First-principles data

At the LDA level, cubic PTO in Pm-3m, #221 (relaxed from Pm-3m) (remark: doubtful: it includes the strain energy of another functional's geometry) shows a ΔE (vs. P4mm phase) of -9.86 meV atom⁻¹.